First-principles data

Calculations on MgSnN₂ (magnesium tin nitride) (I4̄2d) with PET-OMAD-S+D3(BJ) (machine-learned potential) yield an elastic stiffness coefficient c44 of 89.89 GPa, a ν (Hill average) of 0.307, a vL (polycrystal) of 6.366 km/s, a transverse acoustic velocity vT in polycrystalline form of 3.361 km/s and a Debye characteristic temperature from elastic data of 468.1 K.

Calculations on RbZn₄As₃ (P4/mmm) with PBEsol yield an elastic stiffness coefficient c44 of 15.37 GPa, a ν (Hill average) of 0.277, a vL (polycrystal) of 3.431 km/s, a transverse acoustic velocity vT in polycrystalline form of 1.907 km/s and a Debye characteristic temperature from elastic data of 226.3 K.

With PET-OMat-S (machine-learned potential), we obtain for InSbNAs (P3m1) an elastic stiffness coefficient c44 of 19.35 GPa, a ν (Hill average) of 0.410, a vL (polycrystal) of 3.608 km/s, a transverse acoustic velocity vT in polycrystalline form of 1.409 km/s and a Debye characteristic temperature from elastic data of 166.3 K.

Calculations on Ta3Fe3S8 (R-3m) with MACE-MPA-0 (machine-learned potential) yield an elastic stiffness coefficient c44 of 9.45 GPa.

Calculations on Cu₄ScGa₃O₈ (P3̄m1) with MACE-MPA-0 (machine-learned potential) yield an elastic stiffness coefficient c44 of 22.46 GPa.

Calculations on Ba₃TaHf₂O₉ (P4/mmm) with MACE-MPA-0 (machine-learned potential) yield an elastic stiffness coefficient c44 of 78.15 GPa.

With PET-OMat-S (machine-learned potential), we obtain for HfTi₂W₃N₆ (P3m1) an elastic stiffness coefficient c44 of 207.3 GPa, a ν (Hill average) of 0.250, a vL (polycrystal) of 6.762 km/s, a transverse acoustic velocity vT in polycrystalline form of 3.903 km/s and a Debye characteristic temperature from elastic data of 592.3 K.

With PET-MAD-S 1.6 (machine-learned potential), we obtain for Li₂AgHF₂ (P3̄m1) an elastic stiffness coefficient c44 of 6.54 GPa.

With PET-OMAD-S (machine-learned potential), we obtain for GaBP₂ (P3m1) an elastic stiffness coefficient c44 of 54.21 GPa, a ν (Hill average) of 0.250, an empirical Vickers hardness estimate of 9.924 GPa, a vL (polycrystal) of 7.186 km/s, a transverse acoustic velocity vT in polycrystalline form of 4.151 km/s and a Debye characteristic temperature from elastic data of 550.2 K.

With MACE-MPA-0 (machine-learned potential), we obtain for TiMoPt3Co3 (P-4m2) an elastic stiffness coefficient c44 of 133.8 GPa, a ν (Hill average) of 0.294, a vL (polycrystal) of 5.384 km/s, a transverse acoustic velocity vT in polycrystalline form of 2.909 km/s and a Debye characteristic temperature from elastic data of 403.2 K.

Calculations on MoB₂ (molybdenum diboride) (P6₃/mmc) with MACE-MPA-0 (machine-learned potential) yield an elastic stiffness coefficient c44 of 164.4 GPa, a ν (Hill average) of 0.210, a vL (polycrystal) of 7.364 km/s, a transverse acoustic velocity vT in polycrystalline form of 4.460 km/s and a Debye characteristic temperature from elastic data of 699.9 K. Experimentally, MoB2 (phase not stated) has a Debye temperature of 534 K (calorimetric, low-temperature heat capacity).

Calculations on CsLaSn₂S₆ (P4/mmm) with PET-OMat-S (machine-learned potential) yield an elastic stiffness coefficient c44 of 19.06 GPa, a ν (Hill average) of 0.312, a vL (polycrystal) of 4.338 km/s, a transverse acoustic velocity vT in polycrystalline form of 2.265 km/s and a Debye characteristic temperature from elastic data of 255.0 K.

Calculations on Mg₂SnGeO₆ (R3) with SevenNet-l3i5 (machine-learned potential) yield an elastic stiffness coefficient c44 of 89.32 GPa, a ν (Hill average) of 0.270, a vL (polycrystal) of 7.477 km/s, a transverse acoustic velocity vT in polycrystalline form of 4.194 km/s and a Debye characteristic temperature from elastic data of 630.0 K.

Calculations on rhombohedral Sb2Se3 (R-3m) with PET-OMAD-S+D3(BJ) (machine-learned potential) yield an elastic stiffness coefficient c44 of 38.17 GPa and a ν (Hill average) of 0.297.

With MACE-MPA-0 (machine-learned potential), we obtain for TaSiC₂ (R3m) an elastic stiffness coefficient c44 of 42.22 GPa.

With MACE-MPA-0 (machine-learned potential), we obtain for HfW₄C₅ (P6̄m2) an elastic stiffness coefficient c44 of 143.5 GPa.